Calculated properties

DD-PBE0 + transition-state theory with r²SCAN prefactors run on interstitial H in amorphous In-Ga-Zn-O with an In:Ga:Zn atomic ratio of 4:2:3 (remark: a learned potential made the glass; the activation energy is too high, to judge by measurements) finished: standard deviation over samples of the activation energy of the defect's diffusivity at charge +1, 100 to 400 °C = 0.18 eV
HSE06 + transition-state theory with r²SCAN prefactors run on H interstitial in amorphous InGaZnO4 (cooling rate 3 K/ps) (remark: a learned potential made the glass; the activation energy is too high, to judge by measurements) finished: standard deviation over samples of the activation energy of the defect's diffusivity at charge +1, 100 to 400 °C = 0.20 eV
HISS + transition-state theory with r²SCAN prefactors run on V_O in amorphous In-Ga-O (In:Ga = 3:1 at. ratio) (remark: a learned potential made the glass; not checked against measurements) finished: standard deviation over samples of the activation energy of the defect's diffusivity at charge +2, 100 to 400 °C = 0.30 eV
r²SCAN + transition-state theory run on interstitial H in amorphous In-Ga-Zn-O with an In:Ga:Zn atomic ratio of 2:1:2 (remark: a learned potential made the glass; the activation energy is too high, to judge by measurements) finished: standard deviation over samples of the activation energy of the defect's diffusivity at charge +1, 100 to 400 °C = 0.18 eV
r²SCAN + transition-state theory run on interstitial H in amorphous In-Ga oxide (In:Ga = 2:1) (remark: a learned potential made the glass; the activation energy is too high, to judge by measurements) finished: standard deviation over samples of the activation energy of the defect's diffusivity at charge +1, 100 to 400 °C = 0.09 eV
r²SCAN + transition-state theory run on interstitial H in amorphous Ga-Zn-O with an Ga/Zn atomic ratio of 2/1 (remark: a learned potential made the glass; the activation energy is too high, to judge by measurements) finished: standard deviation over samples of the activation energy of the defect's diffusivity at charge +1, 100 to 400 °C = 0.10 eV
r²SCAN + transition-state theory run on interstitial H in amorphous In-Ga-Zn-O with an In:Ga:Zn atomic ratio of 1:3:6 (remark: a learned potential made the glass; the activation energy is too high, to judge by measurements) finished: standard deviation over samples of the activation energy of the defect's diffusivity at charge +1, 100 to 400 °C = 0.13 eV
DD-PBE0 + transition-state theory with r²SCAN prefactors run on interstitial H in amorphous In-Ga-Zn-O with an In:Ga:Zn atomic ratio of 10:1:1 (remark: a learned potential made the glass; the activation energy is too high, to judge by measurements) finished: standard deviation over samples of the activation energy of the defect's diffusivity at charge +1, 100 to 400 °C = 0.21 eV
r²SCAN + transition-state theory run on O-site vacancy in amorphous quaternary In–Ga–Zn–O, In:Ga:Zn = 2:1:1 (remark: a learned potential made the glass; not checked against measurements) finished: standard deviation over samples of the activation energy of the defect's diffusivity at charge +2, 100 to 400 °C = 0.19 eV
r²SCAN + transition-state theory run on V_O in amorphous In-Zn-O (In:Zn = 1:5 at. ratio) (remark: a learned potential made the glass; not checked against measurements) finished: standard deviation over samples of the activation energy of the defect's diffusivity at charge +2, 100 to 400 °C = 0.26 eV
HSE06 (relaxed in HSE06) + transition-state theory with r²SCAN prefactors run on an O vacancy in amorphous In-Ga oxide (In:Ga = 1:2) (remark: a learned potential made the glass; not checked against measurements) finished: standard deviation over samples of the activation energy of the defect's diffusivity at charge +2, 100 to 400 °C = 0.40 eV
HSE06 + transition-state theory with r²SCAN prefactors run on O-site vacancy in amorphous quaternary In–Ga–Zn–O, In:Ga:Zn = 4:1:1 (remark: a learned potential made the glass; not checked against measurements) finished: standard deviation over samples of the activation energy of the defect's diffusivity at charge +2, 100 to 400 °C = 0.27 eV
HSE06 (relaxed in HSE06) + transition-state theory with r²SCAN prefactors run on an O vacancy in amorphous In-Ga-Zn oxide (In:Ga:Zn = 2:1:3) (remark: a learned potential made the glass; not checked against measurements) finished: standard deviation over samples of the activation energy of the defect's diffusivity at charge +2, 100 to 400 °C = 0.29 eV
HISS + transition-state theory with r²SCAN prefactors run on O-site vacancy in amorphous quaternary In–Ga–Zn–O, In:Ga:Zn = 1:1:2 (remark: a learned potential made the glass; not checked against measurements) finished: standard deviation over samples of the activation energy of the defect's diffusivity at charge +2, 100 to 400 °C = 0.27 eV
HSE06 (relaxed in HSE06) + transition-state theory with r²SCAN prefactors run on interstitial H in amorphous Ga-Zn-O with an Ga/Zn atomic ratio of 1/5 (remark: a learned potential made the glass; the activation energy is too high, to judge by measurements) finished: standard deviation over samples of the activation energy of the defect's diffusivity at charge +1, 100 to 400 °C = 0.18 eV
HSE06 + transition-state theory with r²SCAN prefactors run on O-site vacancy in amorphous quaternary In–Ga–Zn–O, In:Ga:Zn = 5:1:6 (remark: a learned potential made the glass; not checked against measurements) finished: standard deviation over samples of the activation energy of the defect's diffusivity at charge +2, 100 to 400 °C = 0.23 eV
DD-PBE0 + transition-state theory with r²SCAN prefactors run on interstitial H in amorphous Ga2O3 (remark: a learned potential made the glass; the activation energy is too high, to judge by measurements) finished: standard deviation over samples of the activation energy of the defect's diffusivity at charge +1, 100 to 400 °C = 0.16 eV
HSE06 + transition-state theory with r²SCAN prefactors run on V_O in amorphous In-Zn-O (In:Zn = 1:2 at. ratio) (remark: a learned potential made the glass; not checked against measurements) finished: standard deviation over samples of the activation energy of the defect's diffusivity at charge +2, 100 to 400 °C = 0.13 eV
DD-PBE0 + transition-state theory with r²SCAN prefactors run on an O vacancy in amorphous Ga-Zn oxide (Ga:Zn = 1:2) (remark: a learned potential made the glass; not checked against measurements) finished: standard deviation over samples of the activation energy of the defect's diffusivity at charge +2, 100 to 400 °C = 0.31 eV
HSE06 + transition-state theory with r²SCAN prefactors run on V_O in amorphous In-Zn-O (In:Zn = 1:1 at. ratio) (remark: a learned potential made the glass; not checked against measurements) finished: standard deviation over samples of the activation energy of the defect's diffusivity at charge +2, 100 to 400 °C = 0.19 eV
HSE06 + transition-state theory with r²SCAN prefactors run on O-site vacancy in amorphous quaternary In–Ga–Zn–O, In:Ga:Zn = 1:4:1 (remark: a learned potential made the glass; not checked against measurements) finished: standard deviation over samples of the activation energy of the defect's diffusivity at charge +2, 100 to 400 °C = 0.37 eV
DD-PBE0 + transition-state theory with r²SCAN prefactors run on an O vacancy in amorphous In-Zn oxide (In:Zn = 2:1) (remark: a learned potential made the glass; not checked against measurements) finished: standard deviation over samples of the activation energy of the defect's diffusivity at charge +2, 100 to 400 °C = 0.25 eV
HSE06 (relaxed in HSE06) + transition-state theory with r²SCAN prefactors run on an O vacancy in amorphous In-Zn oxide (In:Zn = 1:3) (remark: a learned potential made the glass; not checked against measurements) finished: standard deviation over samples of the activation energy of the defect's diffusivity at charge +2, 100 to 400 °C = 0.27 eV
HISS + transition-state theory with r²SCAN prefactors run on interstitial H in amorphous In-Ga-Zn-O with an In:Ga:Zn atomic ratio of 1:1:4 (remark: a learned potential made the glass; the activation energy is too high, to judge by measurements) finished: standard deviation over samples of the activation energy of the defect's diffusivity at charge +1, 100 to 400 °C = 0.12 eV